Calculations on HfTi₃Mo₂Pt₂ [I4mm, No. 107] with DFT (PBEsol) (remark: without LO-TO splitting) yield a highest-frequency Γ mode without LO–TO splitting of 299 1/cm.